Formula	Case	Method	Shortest centre–ligand S–Br bond distance [angstrom]	Maximum S–Br distance (central atom to ligand) [angstrom]	Br–S–Br valence angle [degrees]
gaseous SBr2⁻	doublet, anion of: sulfur dibromide	ωB97X-D3(BJ)	2.397	2.409	145